First-principles data

Calculations on low cristobalite (SiO$_2$) with WC yield a total energy with respect to the I$\bar{4}$2d structure of -1.88 meV/atom.
With PBE+D3(BJ), we obtain for ZnGeAs$_2$ (P$\bar{4}$m2, No. 115) a total energy with respect to the I$\bar{4}$2d structure of 27.85 meV/atom.